TaP (P-6m2, No. 187)
functional: r2SCAN
interband contribution to ε2 at 3 eV: 15
interband contribution to ε2 at 5 eV: 13

Sm2MgGe2 (P4/mbm, No. 127)
functional: r2SCAN
V/N: 23.5 Å³ per atom

PtRhSe4 (C2/m)
functional: r²SCAN+rVV10
E_f: -0.47 eV atom⁻¹

Eu3Rh8B6 (Fmmm, No. 69)
functional: r2SCAN
modulus of rigidity: 96.7 GPa
E-modulus: 247 GPa
Poisson's ratio: 0.28
density: 9.58 g cm⁻³
B: 183 GPa
universal anisotropy: 0.09

Ca4SiN (Cmcm, No. 63)
functional: r²SCAN+rVV10
⟨q_Bader⟩(Ca): 1.27 e
⟨q_Bader⟩(Si): -2.60 e
⟨q_Bader⟩(N): -2.09 e

Mg2RuIrP2 (Ibam, No. 72)
functional: r2SCAN
average interband ε₂ between 800 and 2500 nm: 18

Rb2Sc2As2O (I4/mmm, No. 139)
functional: r²SCAN+rVV10
abs(CQ) for Sc: 13.5 MHz
highest NQR transition frequency for Sc: 2.66 MHz
main component Vzz of the EFG tensor at As: -0.38 ×10²¹ V/m²
EFG asymmetry (As): 0.00
abs(CQ) for As: 2.84 MHz
highest NQR transition frequency for As: 1.42 MHz

KPb2Cl5 (P2_1/c, No. 14)
functional: r²SCAN+rVV10
computed lowest direct energy gap with spin–orbit effects: 3.47 eV
lab value: band gap 4.79 eV (monoclinic)

BiMn2PtO8 (Cmmm, No. 65)
functional: r²SCAN+U
Bi 6s electron count per atom (filled states): 1.1
centroid of the occupied Bi 6s PDOS (EF = 0): -10.12 eV
Bi 6p electron count per atom (filled states): 1.0
centroid of the occupied Bi 6p PDOS (EF = 0): -5.85 eV
Mn 3d electron count per atom (filled states): 4.8
centroid of the occupied Mn 3d PDOS (EF = 0): -4.73 eV

Nd3CuGeS7 (P6_3, No. 173)
functional: r2SCAN
⟨q_Bader⟩(Nd): 1.98 e
⟨q_Bader⟩(Cu): 0.39 e
⟨q_Bader⟩(Ge): 1.44 e
⟨q_Bader⟩(S): -1.11 e

NaPd2Ge2 (I4/mmm)
functional: r2SCAN
4d-projected local density of states at the Fermi level per eV per palladium atom: 0.28
4s-projected local density of states at the Fermi level per eV per germanium atom: 0.050
4p-projected local density of states at the Fermi level per eV per germanium atom: 0.48

BaPdTeO6 (P312, No. 149)
functional: r2SCAN
hydrostatic pressure coefficient of the energy gap: 24.4 meV/GPa
computed dE_g/d ln V: -2.33 eV
computed aV (lowest direct gap): -2.34 eV
B: 95.7 GPa

Sr3FeRhO6 (R-3c, No. 167)
functional: r²SCAN+U
ratio of bulk to shear moduli (K/G): 1.86
longitudinal sound velocity vL: 6.08 km s⁻¹
sound velocity vT (shear mode): 3.40 km s⁻¹
Debye-averaged speed of sound: 3.79 km s⁻¹
Debye temperature: 476 K
minimum lattice thermal conductivity: 1.3 W/m·K

Mg5Pt (P-62m)
functional: r2SCAN
modulus of rigidity: 26.2 GPa
E-modulus: 69.2 GPa
Poisson's ratio: 0.32
density: 4.64 g cm⁻³
B: 63.4 GPa
universal anisotropy: 0.96

Pt2ZrAl (Pnma, No. 62)
functional: r2SCAN
ρ × λ (worst axis): 47.5 ×10⁻¹⁶ Ω m²

La2Ag (P4/mmm, No. 123)
functional: r2SCAN
K0: 36 GPa

Ba2Bi2S5 (C2/m, No. 12)
functional: r²SCAN+rVV10
occupied S 3p band center relative to the valence band maximum: -2.02 eV

SrPb2O2Te (P2_1/m, No. 11)
functional: HSE06
computed min. direct gap: 1.93 eV
computed Eg (with SOC): 1.69 eV
computed lowest direct energy gap with spin–orbit effects: 1.72 eV

YPd3Al2 (P6/mmm, No. 191)
functional: r2SCAN
⟨q_Bader⟩(Y): 1.79 e
⟨q_Bader⟩(Pd): -1.68 e
⟨q_Bader⟩(Al): 1.62 e

Rb2CaMnF6 (Fm-3m, No. 225)
functional: r²SCAN+U
V/N: 16.4 Å³ per atom

Hf3Au4 (I4/mmm, No. 139)
functional: r2SCAN
5d-projected local density of states at the Fermi level per eV per hafnium atom: 0.51
5d-projected local density of states at the Fermi level per eV per gold atom: 0.048

RbK3Sb2O5 (Cm)
functional: HSE06
computed min. direct gap: 4.27 eV
computed Eg (with SOC): 4.13 eV
computed lowest direct energy gap with spin–orbit effects: 4.25 eV

BiMgTaO5 (Pbca)
functional: r2SCAN
⟨q_Bader⟩(Bi): 1.94 e
⟨q_Bader⟩(Mg): 1.77 e
⟨q_Bader⟩(Ta): 3.00 e
⟨q_Bader⟩(O): -1.34 e

Y2Co4GaGe3 (P-4m2, No. 115)
functional: r2SCAN
highest spin moment in any atom-centred sphere: 1.34 Bohr magnetons

ScAu2Si (Cmcm)
functional: r2SCAN
D(EF) with spin-orbit interaction: 0.35 per eV per atom

Li4CrPaO6 (C2)
functional: r²SCAN+U
elastic tensor component C44: 43.0 GPa
elastic tensor component C55: 36.8 GPa
elastic tensor component C66: 49.8 GPa
elastic tensor component C15: 5.3 GPa
elastic tensor component C25: -25.0 GPa
elastic tensor component C35: -13.1 GPa

Fr2DyAgF6 (Fm-3m, No. 225)
functional: r2SCAN
remark: 4f levels left out
energy above the convex hull: 0.0 meV per atom
density: 6.88 g cm⁻³
formation energy per atom including spin-orbit coupling: -3.194 eV atom⁻¹

MoSi (Pnma, No. 62)
functional: r2SCAN
K0: 231 GPa

BiCuF5 (C2/c, No. 15)
functional: r2SCAN
V/N: 15.4 Å³ per atom

Ni2BiS (Pmma)
functional: r²SCAN+rVV10
remark: elastically unstable
density: 8.48 g cm⁻³

Mn3FeAs2 (Ibam, No. 72)
functional: r2SCAN
ρ × λ (worst axis): 86.4 ×10⁻¹⁶ Ω m²

K5ClF4 (R-3m, No. 166)
functional: r2SCAN
main component Vzz of the EFG tensor at Cl: 2.94 ×10²¹ V/m²
EFG asymmetry (Cl): 0.00
abs(CQ) for Cl: 5.81 MHz
highest NQR transition frequency for Cl: 2.90 MHz